Computed values

1. Ga8PAs6Sb in Pm, neutral As vacancy (site 1 of 6), 32-atom cell: LDA calculated electronic gap between occupied and empty levels 0.000 eV
2. SrZn3Ga in I4mm: WC average DOS within approximately ±0.4 eV of the Fermi level 0.427 states/eV per atom
3. Ta2Al, (101) slab, ~10 Å thick, outermost Al replaced by B: PBEsol workfunction 3.74 eV
4. CsLiSeO4 in F-43m, (110) surface, 8.6 Å film: r2SCAN+rVV10 specific surface energy 0.42 J/m²